{"formula": "monoclinic HfO2", "sg": "P21/c", "case": "La–Al defect pair (La_Hf–Al_Hf)", "xc": "HSE06", "remark": "the host may rearrange around Al_Hf–La_Hf(+1); a lower state of Al_Hf–La_Hf(+1) may be missing; shallow levels aren't counted", "maximum stable charge [e]": 1}
{"formula": "bixbyite In2O3", "case": "O vacancy (V_O)", "xc": "HSE06", "remark": "shallow levels aren't counted", "maximum stable charge [e]": 2, "min. stable charge state [e]": 1}
{"formula": "beta-SiC", "case": "C vacancy (V_C)", "xc": "HSE06", "remark": "shallow levels aren't counted", "maximum stable charge [e]": 2, "min. stable charge state [e]": 0}
{"formula": "baddeleyite (ZrO2)", "case": "Mg–La defect pair (Mg_Zr–La_Zr)", "xc": "HSE06", "remark": "the host may rearrange around La_Zr–Mg_Zr(+1); a lower state of La_Zr–Mg_Zr(+1) may be missing; shallow levels aren't counted", "maximum stable charge [e]": 1}
{"formula": "diamond cubic Si", "sg": "Fd-3m", "case": "vacancy of Si next to interstitial Li", "xc": "HSE06", "remark": "shallow levels aren't counted", "maximum stable charge [e]": 1}
{"formula": "hexagonal BN", "case": "Be–B defect pair (Be_B–B_N)", "xc": "HSE06", "remark": "B_N–Be_B(+3) may not be converged; shallow levels aren't counted", "maximum stable charge [e]": 3}
{"formula": "zinc-blende SiGe", "sg": "F-43m", "case": "Sn on Ge's site next to a vacancy of Si, an ordered alloy", "xc": "HSE06", "remark": "shallow levels aren't counted", "maximum stable charge [e]": 1, "min. stable charge state [e]": -2}
{"formula": "ZnGaInO4", "sg": "P2/m", "case": "In vacancy (V_In), an ordered alloy", "xc": "HSE06", "remark": "the host may rearrange around v_In(0); shallow levels aren't counted", "maximum stable charge [e]": 0}
{"formula": "Ge", "case": "Sn–S defect pair (Sn_Ge–S_Ge)", "xc": "HSE06", "remark": "shallow levels aren't counted", "maximum stable charge [e]": 2, "min. stable charge state [e]": 0}
{"formula": "GaN", "case": "N–As defect pair (N_i–As_N)", "xc": "HSE06", "remark": "As_N–N_i(+3) has rearranged away from the named sites; shallow levels aren't counted", "maximum stable charge [e]": 3}
{"formula": "beta-Ga2O3", "sg": "C2/m", "case": "Be on Ga's site next to Zr on Ga's site", "xc": "HSE06", "remark": "shallow levels aren't counted", "maximum stable charge [e]": 1, "min. stable charge state [e]": 0}
{"formula": "tungstenite (WS2)", "sg": "P63/mmc", "case": "H–Re defect pair (H_i–Re_W)", "xc": "HSE06", "remark": "shallow levels aren't counted", "maximum stable charge [e]": 2, "min. stable charge state [e]": 0}
{"formula": "alpha-quartz SiO2", "sg": "P3221", "case": "vacancy of O next to a vacancy of O", "xc": "HSE06", "remark": "v_O–v_O(+4) may not be converged; shallow levels aren't counted", "maximum stable charge [e]": 4}
{"formula": "α-Al2O3", "sg": "R-3c", "case": "vacancy–N defect pair (V_O–N_O)", "xc": "HSE06", "remark": "shallow levels aren't counted", "maximum stable charge [e]": 4, "min. stable charge state [e]": -1}
{"formula": "HfSiO4", "sg": "I41/amd", "case": "P on Si's site next to interstitial H", "xc": "HSE06", "remark": "shallow levels aren't counted", "maximum stable charge [e]": 2}
{"formula": "zinc-blende CdTe", "sg": "F-43m", "case": "Cd vacancy", "xc": "HSE06", "remark": "shallow levels aren't counted", "maximum stable charge [e]": 0, "min. stable charge state [e]": -2}
{"formula": "ordered Hf0.5Zr0.5O2", "sg": "Pc", "case": "H–Sr defect pair (H_i–Sr_Hf), an ordered alloy", "xc": "HSE06", "remark": "the host may rearrange around Sr_Hf–H_i(+2); shallow levels aren't counted", "maximum stable charge [e]": 2}
{"formula": "wurtzite BeO", "sg": "P63mc", "case": "Li on Be's site next to a vacancy of Be", "xc": "HSE06", "remark": "Li_Be–v_Be(+2) can rearrange into a lower defect; the host may rearrange around Li_Be–v_Be(+2); Li_Be–v_Be can rearrange into a lower defect; shallow levels aren't counted", "maximum stable charge [e]": 2}
{"formula": "zinc-blende GaAs", "sg": "F-43m", "case": "Mg on Ga's site next to Si on As's site", "xc": "HSE06", "remark": "shallow levels aren't counted", "maximum stable charge [e]": 0, "min. stable charge state [e]": -2}
{"formula": "AlN", "case": "N–B defect pair (N_i–B_Al)", "xc": "HSE06", "remark": "shallow levels aren't counted", "maximum stable charge [e]": 3}
{"formula": "rutile TiO2", "case": "H–vacancy defect pair (H_i–V_Ti)", "xc": "HSE06", "remark": "sensitive to the host's soft mode; the host may rearrange around v_Ti–H_i(+1); shallow levels aren't counted", "maximum stable charge [e]": 1}
{"formula": "2H-MoS2", "sg": "P63/mmc", "case": "N on S's site", "xc": "HSE06", "remark": "shallow levels aren't counted", "maximum stable charge [e]": 0, "min. stable charge state [e]": -1}
{"formula": "InP", "case": "vacancy–Si defect pair (V_In–Si_In)", "xc": "HSE06", "remark": "Si_In–v_In(+1) can rearrange into a lower defect; the host may rearrange around Si_In–v_In(+1); Si_In–v_In can rearrange into a lower defect; shallow levels aren't counted", "maximum stable charge [e]": 1}
{"formula": "zinc-blende GaP", "sg": "F-43m", "case": "Zn on Ga's site next to a vacancy of Ga", "xc": "HSE06", "remark": "Zn_Ga–v_Ga(0) can rearrange into a lower defect; the host may rearrange around Zn_Ga–v_Ga(0); Zn_Ga–v_Ga can rearrange into a lower defect; shallow levels aren't counted", "maximum stable charge [e]": 0}
{"formula": "ZnO", "case": "Li-on-Zn substitution (Li_Zn)", "xc": "HSE06", "remark": "a level of Li_Zn(0) may be missing; Li_Zn probably holds its hole too weakly here; shallow levels aren't counted", "maximum stable charge [e]": 0}
{"formula": "rutile SnO2", "sg": "P42/mnm", "case": "Al on Sn's site next to Zn on Sn's site", "xc": "HSE06", "remark": "the host may rearrange around Al_Sn–Zn_Sn(0); shallow levels aren't counted", "maximum stable charge [e]": 0}
{"formula": "rutile GeO2", "sg": "P42/mnm", "case": "H–N defect pair (H_i–N_O)", "xc": "HSE06", "remark": "N_O–H_i(+6) can rearrange into a lower defect; N_O–H_i(+6) may not be converged; the host may rearrange around N_O–H_i(+6); shallow levels aren't counted", "maximum stable charge [e]": 6}
{"formula": "cubic diamond (C)", "case": "O–Ge defect pair (O_C–Ge_C)", "xc": "HSE06", "remark": "shallow levels aren't counted", "maximum stable charge [e]": 2, "min. stable charge state [e]": -2}